First-principles data

Calculations on Cs2TbDyS4 (P-3m1, no. 164) with r2SCAN+rVV10 yield a m*_DOS (electrons) of 1.2 m₀, a Nc at room temperature of 3.1e+19 per cm³, an energy separation to the next conduction band of 0.33 eV, a mh* of 1.3 m₀, a density of states effective mass of holes of 3.7 m₀ and an effective valence band density of states (300 K) of 1.8e+20 per cm³.
With r2SCAN, we obtain for MgHfZrZn (P4mm, no. 99) a magnetic moment of 0.0 μB/atom.
Calculations on Ce6CdSi2S14 (P3, no. 143) with r2SCAN yield a magnetic moment of 0.3 μB/atom.
Calculations on Sc3Ag2Au (P4/mmm) with r2SCAN yield a stiffness coefficient c11 of 130 GPa, a stiffness coefficient c12 of 82.1 GPa, a stiffness coefficient c13 of 80.9 GPa, a stiffness coefficient c33 of 127 GPa, a stiffness coefficient c44 of 50.4 GPa and a stiffness coefficient c66 of 50.4 GPa.
With r2SCAN, we obtain for AgAuP3 (C2/m) a Vzz at the Ag nucleus of -21.0 ×10²¹ V/m² and an Ag quadrupolar asymmetry parameter ηQ of 0.09.
Calculations on NbWMoCr (F-43m, no. 216) with r2SCAN yield a ratio of absorption cross-section to particle volume for a small sphere suspended in water at wavelengths of 400 to 700 nm of 9.1 μm²/μm³ and a ratio of absorption cross-section to particle volume for a small sphere suspended in water at wavelengths of 700 to 1350 nm of 4.1 μm²/μm³.
With r2SCAN, we obtain for Nb4FeCo (I422, no. 97) a minimum Fe–Co interatomic distance of 2.46 angstrom and a minimum Nb–Co interatomic distance of 2.63 angstrom.
With r2SCAN + spin-orbit coupling, we obtain for Sr4PdTi3O12 (P-1, no. 2) a SOC-induced valence-band spin splitting of 0.00 meV, a spin-splitting coefficient αVB of 0.00 eV Å, an energy separation of the spin-split conduction bands of 0.00 meV and a spin-splitting coefficient α for conduction electrons of 0.00 eV Å.
With r2SCAN+rVV10, we obtain for Ba8Se3S4 (C2/m, no. 12) an electron occupation of the 5p subshell per barium atom of 6.0, a barycentre of the filled part of the Ba 5p band referenced to the Fermi energy of -14.54 eV, an electron occupation of the 4p subshell per selenium atom of 5.5, a barycentre of the filled part of the Se 4p band referenced to the Fermi energy of -3.56 eV, an electron occupation of the 3p subshell per sulfur atom of 5.5 and a barycentre of the filled part of the S 3p band referenced to the Fermi energy of -3.70 eV.
With r2SCAN+rVV10, we obtain for Mg4MnTe5 (I-4, no. 82) an average volume per atom of 33 Å³ per atom.
With r2SCAN+U, we obtain for BaSrCo2O6 (P-6m2, no. 187) a rate of change of the band gap with pressure of -34.1 meV/GPa, a theoretical dE_g/d ln V of 3.32 eV, a theoretical V(∂Eg^dir/∂V) of 3.65 eV, a normalized volume derivative of the magnetic moment, (V/M)(dM/dV) of 0.95 and an inverse volume compressibility of 97.4 GPa.
With r2SCAN, we obtain for Ta3Co5 (Cmcm, no. 63) a largest sphere-integrated spin magnetisation of 1.67 Bohr magnetons and an altermagnetic stabilisation energy, min E_other − min EAM of -15 meV per magnetic atom.
Calculations on YCu2Si2 (P4/nmm, no. 129) with r2SCAN yield an average volume per atom of 16 Å³ per atom.
With r2SCAN, we obtain for Ca2Pt4CuGe3 (P-4m2, no. 115) a Ca 3d partial density of states at the Fermi level per eV per Ca atom of 0.32, a Pt 5d partial density of states at the Fermi level per eV per Pt atom of 0.51, a Cu 3d partial density of states at the Fermi level per eV per Cu atom of 0.14, a Ge 4s partial density of states at the Fermi level per eV per Ge atom of 0.041 and a Ge 4p partial density of states at the Fermi level per eV per Ge atom of 0.57.
Calculations on IrPt3Si4 (Pm, no. 6) with r2SCAN yield a mean Bader atomic volume of iridium of 19.6 Å^3, a mean Bader atomic volume of platinum of 19.6 Å^3 and a mean Bader atomic volume of silicon of 10.0 Å^3.
Calculations on SrCa2Zn4 (Immm) with r2SCAN yield an electron occupation of the 3d subshell per zinc atom of 10 and a barycentre of the filled part of the Zn 3d band referenced to the Fermi energy of -7.36 eV.
With r2SCAN+rVV10, we obtain for NbHBr6 (P-1, no. 2) a modulus of the hydrogen nuclear quadrupole coupling e²Qq/h of 0.036 MHz and a max. NQR freq. (H) of 0.029 MHz.
With r2SCAN, we obtain for Ta3NbIn2C2 (P3m1) an electron occupation of the 5p subshell per indium atom of 2.2, a barycentre of the filled part of the In 5p band referenced to the Fermi energy of -3.72 eV, an electron occupation of the 2p subshell per carbon atom of 3.2 and a barycentre of the filled part of the C 2p band referenced to the Fermi energy of -5.23 eV.
Calculations on SrIn(BF4)F2 (P1) with r2SCAN+rVV10 yield a K0 of 17 GPa.
Calculations on La2Ni5Pt5 (Pmmm) with r2SCAN yield a magnetic moment of 0.0 μB/atom.
Calculations on Pd4InGe (Pnma, no. 62) with r2SCAN yield an average volume per atom of 16 Å³ per atom.
Calculations on Sr2MgSn6 (P-3m1, no. 164) with r2SCAN yield a formation enthalpy of -0.4 eV per atom.
With r2SCAN, we obtain for Ba2AlGe3 (Pmm2, no. 25) a product of resistivity and electron mean free path along the least favourable axis of 56.2 ×10⁻¹⁶ Ω m².
Calculations on Cs3BiPu2Te6 (C2/m, no. 12) with r2SCAN+rVV10 yield an electron occupation of the 5p subshell per cesium atom of 6.0, an occupied Cs 5p band centre relative to the VBM of -8.80 eV, an electron occupation of the 6s subshell per bismuth atom of 2.0, an occupied Bi 6s band centre relative to the VBM of -10.54 eV, an electron occupation of the 6p subshell per bismuth atom of 2.4 and an electron occupation of the 6d subshell per plutonium atom of 2.0.